crystal	symmetry	functional	vibrational free energy (50 K) [meV/atom]	vibrational free energy (100 K) [meV/atom]	vibrational free energy (200 K) [meV/atom]	vibrational free energy (298 K) [meV/atom]	vibrational free energy (600 K) [meV/atom]	vibrational free energy (1000 K) [meV/atom]
MnCr2SnO6	R3	r²SCAN+U	71	70	63	50	-27	-183
Ba2LuInSe5	Cmc21	r²SCAN+rVV10	21	14	-13	-51	-213	-488
zinc monosulfide	P6_3mc	r2SCAN	39	36	20	-6	-126	-344
holmium gallium garnet (HoGG)	-	r2SCAN	67	66	57	41	-43	-211
AlHf2N MAX phase	P6_3/mmc	r2SCAN	48	46	32	9	-100	-302
ScCuBaSeS2	Cmcm	r2SCAN	30	26	6	-25	-162	-404
Ga4B6O15	R3	r2SCAN	109	108	103	93	32	-96
KNaSi2O5	P21/c	r2SCAN	83	81	71	55	-28	-190
ordered Cd0.5Zn0.5Se	Cm	r²SCAN+rVV10	25	18	-6	-42	-196	-460
Ga2SeS2	Cc	r2SCAN	37	34	16	-11	-137	-363
Ru2Ba3O9	R-3c	r2SCAN	54	51	37	15	-92	-291
zirconium nitride bromide	Pmmn	r²SCAN+rVV10	53	49	34	10	-102	-307
AlGa2MnS6	C2/c	r2SCAN	43	41	27	4	-108	-314
MoNb9O25	C2	r²SCAN+U	68	67	58	42	-44	-212
IrCo7	Fm-3m	r2SCAN	36	33	19	-6	-125	-342
Al3YO6	C2/c	r2SCAN	84	84	78	67	0.0	-142
GaAgSeS	Cc	r2SCAN	29	24	0.0	-34	-181	-435
CsTlBr4	P212121	r²SCAN+rVV10	12	0.0	-38	-89	-288	-613
silver chromium dioxide	P2/c	r²SCAN+U	65	64	54	37	-51	-224
SnMnMgO4	Imma	r²SCAN+U	65	64	57	41	-41	-206
MgSrBaAsP	Cmc2_1	r²SCAN+rVV10	29	24	3	-29	-170	-417
Bi4O7	P-1	r2SCAN	48	45	29	5	-110	-319
IrO5P	C2/c	r2SCAN	90	88	81	69	-2	-148
Al2Zn2S5	P2_1	r2SCAN	47	44	31	9	-100	-302